Simulation summary

compound	space group	system	method	result
As<sub>2</sub>Se<sub>3</sub> (arsenic triselenide)	C2/m	2D sheet, 2L	r2SCAN+D3(BJ)	cleavage energy 0.4 J/m²
barium bismuth sulfide Ba<sub>4</sub>Bi<sub>2</sub>S	C2/m	(110) surface plane, 8.9 Å thick	PET-OMat-S+D3(BJ) (machine-learned potential)	surface energy 0.5 J/m²
GdVO<sub>4</sub> (gadolinium vanadate)	-	(100)-oriented film, thickness t ≈ 7 Å	HISS	net magnetic moment 1.2 μB per atom
Ni<sub>3</sub>In<sub>2</sub>Bi intermetallic	P-6m2	neutral nickel-on-bismuth antisite (NiBi), periodic cell with 36 atoms	N12	density of states within about 0.4 eV of the Fermi level 0.596 states/eV per atom